Computed values

Q: What does r²SCAN give for O2PbTiZr in Cmcm, No. 63?
A: The mean interatomic distance between titanium and its 4 nearest neighbouring atoms is 2.085 angstrom.